First-principles data

Formula & Symmetry & Method & Resistivity from phonons at 300 K (in the basal plane) [μΩ cm] & Resistivity from phonons at 300 K (along c) [μΩ cm] & Electron-phonon coupling constant λ & Electrons' mean free path at 300 K [nm] \\
\hline
TaWCo6 & P4/mmm & r²SCAN & 13.49 & 14.75 & 0.195 & 10.85 \\